Computed values

r2SCANh predicts that orthorhombic SrPb7Zr4Ti4O24 in Fmm2, No. 42 has a calculated band gap with spin-orbit coupling of 3.30 eV, a density of 7.67 g/cm³ and an energy above competing phases of 39 meV/atom.
r2SCANh predicts that tetragonal Be16GeSi15As32 in I-4, No. 82 has a calculated band gap with spin-orbit coupling of 1.69 eV, a density of 4.17 g/cm³ and an energy above competing phases of 0 meV/atom.
r2SCANh predicts that monoclinic Ge11CN16 in Pm, No. 6 has a calculated band gap with spin-orbit coupling of 3.14 eV, a density of 5.28 g/cm³ and an energy above competing phases of 126 meV/atom.
r2SCANh gives triclinic Be16Si15CAs16P16 in P1, No. 1 a calculated band gap with spin-orbit coupling of 1.71 eV, a density of 3.39 g/cm³ and an energy above competing phases of 47 meV/atom.
HSE06 hybrid DFT gives cubic Pb7MgTi8O24 in Pm-3m, No. 221 a calculated band gap with spin-orbit coupling of 2.67 eV, a density of 7.80 g/cm³ and an energy above competing phases of 102 meV/atom.
HSEsol gives monoclinic In15GaTe8Se16 in Cm, No. 8 a calculated band gap with spin-orbit coupling of 2.02 eV, a density of 5.02 g/cm³ and an energy above competing phases of 3 meV/atom.
r2SCANh predicts that tetragonal ZrCd8Sn3Ge4P16 in I-4, No. 82 has a calculated band gap with spin-orbit coupling of 1.74 eV, a density of 4.64 g/cm³ and an energy above competing phases of 50 meV/atom.
HSE06 hybrid DFT gives monoclinic La24Ti11SnO60 in Pm, No. 6 a calculated band gap with spin-orbit coupling of 5.13 eV.
HSE06 hybrid DFT predicts that orthorhombic BaSr11Lu24O48 in Imm2, No. 44 has a calculated band gap with spin-orbit coupling of 4.66 eV.
r2SCANh gives monoclinic LaLu15O16Se8 in Cm, No. 8 a calculated band gap with spin-orbit coupling of 2.92 eV, a density of 9.20 g/cm³ and an energy above competing phases of 14 meV/atom.
r2SCANh gives Cu16GeSi7Se16S8 in Pm a calculated band gap with spin-orbit coupling of 1.40 eV, a density of 4.95 g/cm³ and an energy above competing phases of 27 meV/atom.
r2SCANh gives orthorhombic Sc16Mo7PoO48 in Fmmm, No. 69 a calculated band gap with spin-orbit coupling of 2.67 eV, a density of 4.67 g/cm³ and an energy above competing phases of 59 meV/atom.
r2SCAN+U predicts that rhombohedral Ni8GaSn8O3(BO3)15 in R3, No. 146 has a calculated band gap with spin-orbit coupling of 3.71 eV.
HSEsol predicts that Cs10BiAsS8Cl4 in Imm2 has a calculated band gap with spin-orbit coupling of 2.44 eV, a density of 3.50 g/cm³ and an energy above competing phases of 75 meV/atom.
HSE06 hybrid DFT predicts that triclinic InAl7Ge8O28 in P1, No. 1 has a calculated band gap with spin-orbit coupling of 5.27 eV, a density of 4.26 g/cm³ and an energy above competing phases of 28 meV/atom.
r2SCANh predicts that monoclinic Sr8Bi11TaO38 in P2, No. 3 has a calculated band gap with spin-orbit coupling of 1.68 eV, a density of 6.95 g/cm³ and an energy above competing phases of 78 meV/atom.
r2SCANh predicts that triclinic Y17Bi6SbO36 in P1, No. 1 has a calculated band gap with spin-orbit coupling of 3.35 eV and a density of 6.17 g/cm³.
r2SCANh gives monoclinic Sn8TaNb7O28 in Cm, No. 8 a calculated band gap with spin-orbit coupling of 2.52 eV, a density of 5.94 g/cm³ and an energy above competing phases of 113 meV/atom.
HSEsol gives YIn3Al8Sb12 in P1 a calculated band gap with spin-orbit coupling of 1.43 eV, a density of 4.73 g/cm³ and an energy above competing phases of 80 meV/atom.
r2SCANh predicts that tetragonal Mg8Cd4Zn3BeS16 in I-4m2, No. 119 has a calculated band gap with spin-orbit coupling of 3.61 eV, a density of 3.21 g/cm³ and an energy above competing phases of 31 meV/atom.
HSE06 hybrid DFT gives trigonal Ca17PbGa18Se18S27 in P3m1, No. 156 a calculated band gap with spin-orbit coupling of 1.41 eV.
r2SCANh predicts that Al31Ge16BiS16 in P2 has a calculated band gap with spin-orbit coupling of 1.44 eV, a density of 3.20 g/cm³ and an energy above competing phases of 66 meV/atom.
HSE06+D3 predicts that monoclinic Pb7MgTi12O32 in Cm, No. 8 has a calculated band gap with spin-orbit coupling of 2.76 eV, a density of 6.23 g/cm³ and an energy above competing phases of 64 meV/atom.
r2SCANh gives tetragonal Mg3ZnGa8Sn4N16 in I-4m2, No. 119 a calculated band gap with spin-orbit coupling of 2.18 eV, a density of 5.83 g/cm³ and an energy above competing phases of 41 meV/atom.